Simulation summary

| compound | case | method | remark | relative energy vs. surface N [eV] |
|---|---|---|---|---|
| N absorbed interstitially just under the Sc-terminated ScSi(010) surface | axes c < a < b, the most weakly bound atom of an adsorbed layer of 10.3 N atoms/nm² (6 per cell), with the others left on the surface, most stable site 2.15 to 4.3 Å deep | RPBE on rescaled rev-vdW-DF2 geometries | the same calculation in rev-vdW-DF2 missed its lab check on pure metals; a host atom moved far off its site | 0.40 |
| subsurface N_i in WSi₂(112) (tetragonal, Si termination) | N adlayer at 4.8 at./nm² (4 at./cell), most weakly held atom buried at its energetically preferred site no more than 2.15 Å down, rest of the layer still on the surface | rev-vdW-DF2 | this method missed its lab check on pure metals | 1.67 |